Simulation summary

We ran r2SCAN+U on Mn2O4Ti in P4322 (at 600 K) and found that its frequency below which phonons contribute 50% of κ_L in 100 nm grains is 61 cm⁻¹ and its frequency below which phonons contribute 90% of κ_L in 100 nm grains is 143 cm⁻¹. We ran r2SCAN + spin-orbit coupling on n-type conduction in CaGe4O9 in C2 and found that its maximum S²σ/τ at 300 K is 2.5 ×10¹⁰ W/(m K² s), its maximum S²σ/τ at 600 K is 6.9 ×10¹⁰ W/(m K² s) and its maximum S²σ/τ at 900 K is 12 ×10¹⁰ W/(m K² s). We ran DFT-r2SCAN on CuAu-type CuInS2 (at 300 K) and found that its 50% thermal conductivity accumulation frequency is 35 cm⁻¹ and its 90% thermal conductivity accumulation frequency is 88 cm⁻¹. We ran r2SCAN+rVV10 on ScSbSe3 in R3m (at 600 K) and found that its κ_L along a is 2.0 W m⁻¹ K⁻¹, its κ_L,b is 2.0 W m⁻¹ K⁻¹ and its LTC along the c-axis is 0.71 W m⁻¹ K⁻¹. We ran r2SCAN+rVV10 on Nd2Te3 in Pnma (at 600 K) and found that its frequency below which phonons contribute 50% of κ_L in 100 nm grains is 47 cm⁻¹ and its frequency below which phonons contribute 90% of κ_L in 100 nm grains is 110 cm⁻¹. When La2O2Te in I4/mmm (at 600 K) is calculated with DFT-r2SCAN, the median group velocity of heat-carrying phonons along the direction of lowest thermal conductivity is 1.8 km s⁻¹ and the median relaxation time of heat-carrying phonons along the lowest-κ direction is 9.4 ps. We ran DFT-r2SCAN on AlCaO6ScSi in C2 and found that its Ca-projected ⟨ω_ph⟩ is 207 cm⁻¹, its Sc-projected ⟨ω_ph⟩ is 298 cm⁻¹, its Al-projected ⟨ω_ph⟩ is 481 cm⁻¹, its Si-projected ⟨ω_ph⟩ is 588 cm⁻¹ and its O-projected ⟨ω_ph⟩ is 486 cm⁻¹. When n-type conduction in BLa3O9W in P63 is calculated with r2SCAN + spin-orbit coupling (remark: The electrons are so heavy that they may hop rather than move in bands, which the calculation assumes), the S at carrier concentration 1e+18 cm⁻³ and T = 600 K is -736 uV/K, the S at carrier concentration 1e+19 cm⁻³ and T = 600 K is -538 uV/K, the S at carrier concentration 1e+20 cm⁻³ and T = 600 K is -340 uV/K and the S at carrier concentration 1e+21 cm⁻³ and T = 600 K is -142 uV/K. When CsAuSe3 in C2/c is calculated with r2SCAN + spin-orbit coupling (remark: The undoped crystal's own electrons and holes change the coefficient by 10 μV/K or more up to 10¹⁸ per cm³ at 900 K, and the second set's often at heavier doping and lower temperature too. Those values hang on the gap, and on giving electrons and holes the same relaxation time. r2SCAN usually makes a gap too narrow. HSE06 gives these bands a gap of 1.71 eV), the intrinsic conductivity per unit relaxation time (σ/τ) along the best-conducting principal axis at T = 600 K is 3.9e-05 ×10¹⁸ per Ω m s, the intrinsic conductivity per unit relaxation time (σ/τ) along the best-conducting principal axis at T = 900 K is 0.0043 ×10¹⁸ per Ω m s, the undoped electrical conductivity normalised by relaxation time τ (second principal axis, 600 K) is 2.8e-05 ×10¹⁸ per Ω m s, the undoped electrical conductivity normalised by relaxation time τ (second principal axis, 900 K) is 0.0028 ×10¹⁸ per Ω m s, the lowest principal conductivity over scattering time at 600 K without doping is 1.7e-05 ×10¹⁸ per Ω m s and the lowest principal conductivity over scattering time at 900 K without doping is 0.0019 ×10¹⁸ per Ω m s. We ran DFT-r2SCAN on Sr3La(CN2)2F5 in Cm and found that its elastic constant C11 is 131 GPa, its elastic constant C12 is 53.1 GPa, its elastic constant C13 is 49.8 GPa, its elastic constant C22 is 139 GPa, its elastic constant C23 is 75.0 GPa and its elastic constant C33 is 124 GPa. We ran DFT-r2SCAN on S3V2 in P-1 and found that its one-dimensional rms displacement of V atoms at 0 K is 0.046 angstrom and its one-dimensional rms displacement of S atoms at 0 K is 0.048 angstrom. When barite-type BaBeF4 is calculated with DFT-r2SCAN, the energy above hull (E_hull) is 0.0 meV per atom, the E_coh per atom is 5.50 eV per atom and the crystal density is 4.49 g cm⁻³.